First-principles data

We ran HSE06 on a C atom (bonded to 2 H at 1.09 Å and 2 Si at 1.94 to 1.96 Å; bonded to the added H; 1.3 Å into the amorphous SiO2 from the interface at the Si face (0001) of 4H-SiC) at interstitial H (charge +1; 1.5 Å into the amorphous SiO2 from the interface at the Si face (0001) of 4H-SiC) in a stack of nitrided SiO2 on the polar faces of 4H-SiC (remark: one small model of the interface; includes a wider rearrangement of the stack; atoms move off their sites) and found that its intrinsic-atomic-orbital (IAO) charge of C (ground state) is -0.90 e.